[rev-vdW-DF2] SiHCl2 adsorbate on the Ni/Si-terminated NiSi(111) slab with a pre-existing Si adlayer of 2.6 atoms nm⁻², A = 1.16 nm² (remark: this method missed its lab check on clean surfaces): formation energy (against HCl(g), SiH4(g) and H2(g)) = -2.34 eV, change in adsorption energy from the clean surface (positive if weaker) = 0.31 eV
[optB88-vdW//rev-vdW-DF2] CH2C(CH)N surface species on a TaSi2(10-12) slab with silicon termination (remark: the same calculation in rev-vdW-DF2 missed its lab check): formation energy (against CH4(g), NH3(g) and H2(g)) = 2.80 eV
[RPBE//rev-vdW-DF2] SiF2CH3 surface species on a NiSi2(111) slab with silicon termination (remark: the same calculation in rev-vdW-DF2 missed its lab check): formation energy (against CH4(g), SiH4(g), HF(g) and H2(g)) = -2.18 eV
[r2SCAN] substitutional F at the O site in a-InGaZnO with In:Ga:Zn = 1:1:2, fourfold oxygen site, bonds before substitution 1.94 and 2.00 Å to Zn, 2.12 Å to In and 2.14 Å to Ga, ε_F at the CBM, ½F2 and ½O2 as references (remark: a learned potential made the glass; not checked against measurements; one site in one model; in a larger cell the conduction band may take its electrons): formation energy (charge -1) = 0.75 eV
[rev-vdW-DF2] CCHCHCCHC adsorbed on the Rh(111) surface precovered with 4.0 × 10^14 N atoms/cm², A = 1.01 nm² (remark: this method missed its lab check on clean surfaces; the layer rearranges into a higher form than its reference, and a lower one may exist): formation energy (against CH4(g) and H2(g)) = 7.01 eV, change in adsorption energy from the clean surface (positive if weaker) = 0.88 eV
[r²SCAN+rVV10//rev-vdW-DF2] CH3C surface species on a Mo3Si(110) slab with silicon termination (remark: the same calculation in rev-vdW-DF2 missed its lab check): formation energy (against CH4(g) and H2(g)) = 2.08 eV
[rev-vdW-DF2] P2 adsorbed on Ir(211) (remark: this method missed its lab check; a pose with a barely broken bond is lower; some starts fell apart, so it may be short-lived): formation energy (against PH3(g) and H2(g)) = -4.12 eV
[DD-PBE0] substitutional N at the O site in a-InGaZnO with In:Ga:Zn = 1:3:2, E_F at CBM, vs. ½N2 and ½O2, original O-site coordination: 1 Ga (1.89 Å) + 3 Zn (1.99, 1.99, 2.00 Å) (remark: a learned potential made the glass; not checked against measurements, and a related check on crystals missed; one site in one model): formation energy (charge +1) = 6.27 eV, formation energy (charge -1) = 3.43 eV
[HISS] H interstitial close to the Si(001)/Al2O3 interface, 1.5 Å into the amorphous Al2O3 from interface 2, the lower (001) face of Si against Al2O3, bonded to 1 O at charge +1, bonded to 1 Si at charge -1, Fermi level at the VBM of Si, against H2 molecules (remark: one site in one model; not checked against measurements): formation energy (charge +1) = -0.79 eV
[DD-PBE0] self-trapped-hole peroxide center with net charge +2 in amorphous Ga-Zn mixed oxide ([Ga]:[Zn] = 5:1), located within a few Å of an O atom contributing to the VBM, whose bonds were originally 1.81 Å to Ga and 1.88 and 1.96 Å to Zn, ε_F at the CBM, relative to the defect-free host (remark: a learned potential made the glass; not checked against measurements, and a related check on crystals missed; one site in one model): formation energy (charge +2) = 6.65 eV
[RPBE//rev-vdW-DF2] IrCl on the mixed aluminum/iridium-terminated IrAl (110) surface (remark: the same calculation in rev-vdW-DF2 missed its lab check): formation energy (against Ir(s), HCl(g) and H2(g)) = 0.21 eV
[RPBE//rev-vdW-DF2] CH2CHCHC adsorbed on the silicon-terminated (021) face of the C49 polymorph of TiSi2 (a axis shortest, b axis longest) (remark: the same calculation in rev-vdW-DF2 missed its lab check): formation energy (against CH4(g) and H2(g)) = 5.29 eV
[rev-vdW-DF2] CH3N(CH)CHCHN(CH2)CH2 on Ni-terminated δ-Ni2Si(100), axes b < a < c (remark: this method missed its lab check): formation energy (against CH4(g), NH3(g) and H2(g)) = 6.66 eV
[RPBE//rev-vdW-DF2] CH3NC(CH2)NCH3 adsorbed on Si-terminated CoSi2(111) precovered with 5.4 Cl per nm², A = 1.12 nm² (remark: the same calculation in rev-vdW-DF2 missed its lab check on clean surfaces; the surface itself rearranges; the layer has a lower arrangement that the search missed): formation energy (against CH4(g), NH3(g) and H2(g)) = 4.97 eV, change in adsorption energy from the clean surface (positive if weaker) = -0.81 eV
[rev-vdW-DF2] H(ads) on Mo(110) predosed with H to 11.4 atoms per nm², A = 1.75 nm² (remark: this method missed its lab check on clean surfaces): formation energy (against H2(g)) = -0.73 eV
[r²SCAN+rVV10//rev-vdW-DF2] cyclo[CH2CH2CH2CH2CH2CH] adsorbed on Ni(111) (remark: the same calculation in rev-vdW-DF2 missed its lab check): formation energy (against CH4(g) and H2(g)) = 4.49 eV
[DD-PBE0] interstitial O in amorphous In-Ga-Zn oxide (In:Ga:Zn = 1:4:1), at a site where it rests at charge 0 as a peroxide ion, with O bonded to Ga at 1.85 Å, and O bonded to Ga at 1.87 Å, Ga at 2.26 Å, Fermi level at the conduction band minimum, against ½O2 (remark: a learned potential made the glass; not checked against measurements, and a related check on crystals missed; one site in one model): formation energy (charge 0) = 1.02 eV
[HSE06 (relaxed in HSE06)] O-vacancy defect in a-In-Ga-Zn-O of metal composition In:Ga:Zn = 2:1:3 (atomic), mean across sites, E_F at CBM, reservoir ½O2 (remark: a learned potential made the glass; not checked against measurements; some of its traps are shallow in r2SCAN, and may ionise in a larger cell): formation energy (charge 0) = 3.40 eV
[HISS] interstitial H near the a-Al2O3/a-InGa3Zn2O8 interface, amorphous Al2O3 layer, 4.1 Å away from interface 2, bonded to 1 oxygen when the charge is +1 and to 2 aluminum when it is -1, Fermi level at the top of the valence band of amorphous InGa3Zn2O8, with respect to H2 molecules (remark: one site in one model; its depth differs with its charge; not checked against measurements): formation energy (charge -1) = 4.96 eV
[RPBE//rev-vdW-DF2] Co(CH3CH(CH3)NCHCNCH(CH3)CH3) adsorbed at the Co/Si-terminated (100) face of CoSi (remark: the same calculation in rev-vdW-DF2 missed its lab check): formation energy (against Co(s), CH4(g), NH3(g) and H2(g)) = 9.57 eV
[r2SCAN] self-trapped-hole peroxide center with net charge +2 in amorphous In-Zn mixed oxide ([In]:[Zn] = 1:3), on atoms within a few Å of an O site at the top of the valence band, originally bonded to Zn at 1.98 Å, Zn at 1.98 Å, In at 2.07 Å, Zn at 2.14 Å, Fermi level at the conduction band minimum, against the perfect film (remark: a learned potential made the glass; not checked against measurements, and a related check on crystals missed; one site in one model; the holes would rather be in the valence band): formation energy (charge +2) = 2.22 eV
[r²SCAN+rVV10//rev-vdW-DF2] CHCHCHCHCHCH adsorbed on Co(0001) (remark: the same calculation in rev-vdW-DF2 missed its lab check): formation energy (against CH4(g) and H2(g)) = 6.34 eV
[RPBE//rev-vdW-DF2] Ti(CH3CH(CH3)O)2(NH3) adsorbed on N/Ti-terminated TiN(100) (remark: the same calculation in rev-vdW-DF2 missed its lab check): formation energy (against Ti(s), CH4(g), H2O(g), NH3(g) and H2(g)) = 3.12 eV
[r2SCAN] N-for-O substitution in amorphous In-Zn oxide with 1 In to every 1 Zn, at an O site with original In–O bond lengths of 2.08, 2.12 and 2.15 Å, E_F at the CBM, referenced to ½N2 and ½O2 (remark: a learned potential made the glass; not checked against measurements, and a related check on crystals missed; one site in one model; may include the glass's own relaxation): formation energy (charge -1) = 4.31 eV
[HISS] interstitial O near the interface of amorphous HfO2 on amorphous InGaZnO4, 0.5 Å into the amorphous HfO2 from interface 1, bonded to 1 O + 1 Zn at charge +2, bonded to 1 Hf + 1 In + 1 Zn at charge -2, Fermi level at the VBM of amorphous InGaZnO4, against O2 molecules (remark: one site in one model; its depth differs with its charge; not checked against measurements): formation energy (charge +1) = -1.28 eV, formation energy (charge -1) = 3.46 eV
[r2SCAN] substitutional N at the O site in a-InGaZnO with In:Ga:Zn = 2:1:2, O site originally coordinated by Ga (1.90 Å) and two In (2.04, 2.11 Å), E_F at the CBM, referenced to ½N2 and ½O2 (remark: a learned potential made the glass; not checked against measurements, and a related check on crystals missed; a single hole may be bound too weakly; one site in one model): formation energy (charge 0) = 4.69 eV
[HSE06] missing oxygen atom in a low-density amorphous InGaZnO4 network of 4.75 g/cm³, mean over 3 sites with 3 In around the O site, Fermi level at the conduction band minimum, against ½O2 (remark: a learned potential made the glass; not checked against measurements): formation energy (charge +2) = 4.12 eV
[DD-PBE0] O interstitial in an amorphous In-Zn mixed oxide (In:Zn = 2:1 by moles of metal), at a site where it rests at charge 0 as a peroxide ion, with O bonded to In at 2.26 Å, In at 2.31 Å, In at 2.34 Å, and O bonded to In at 2.22 Å, In at 2.33 Å, Zn at 2.47 Å, Fermi level at the conduction band minimum, against ½O2 (remark: a learned potential made the glass; not checked against measurements, and a related check on crystals missed; a single hole may be bound too weakly; one site in one model): formation energy (charge -1) = 0.03 eV
[RPBE//rev-vdW-DF2] Mo(PF3)5/MoSi2(10-11) (hexagonal phase, Si termination) (remark: the same calculation in rev-vdW-DF2 missed its lab check): formation energy (against Mo(s), HF(g), PH3(g) and H2(g)) = -5.65 eV
[HISS] In on Al's site near the interface of amorphous Al2O3 on amorphous InGaZnO4, 1.4 Å into the amorphous Al2O3 from interface 1, at a site bonded to 4 O, Fermi level at the VBM of amorphous InGaZnO4, against tetragonal In and fcc Al (remark: one site in one model; a hybrid's energy for a metal is a doubtful reference; not checked against measurements): formation energy (charge 0) = 4.14 eV
[HSE06 (relaxed in HSE06)] F on O's site in amorphous In-Zn oxide (In:Zn = 1:5), at an O site originally bonded to Zn at 1.94 Å, Zn at 1.94 Å, Zn at 2.03 Å, Zn at 2.14 Å, Fermi level at the conduction band minimum, against ½F2 and ½O2 (remark: a learned potential made the glass; not checked against measurements; one site in one model): formation energy (charge +1) = -1.57 eV, formation energy (charge -1) = -0.03 eV
[r2SCAN] F interstitial in an amorphous In-Ga mixed oxide (In:Ga = 1:2 by moles of metal), site occupied as fluoride at defect charge -1, F bound 1.95 Å from Ga and 2.13 Å from In, electron chemical potential at the CBM, ½F2 reference state (remark: a learned potential made the glass; not checked against measurements; one site in one model): formation energy (charge -1) = -2.87 eV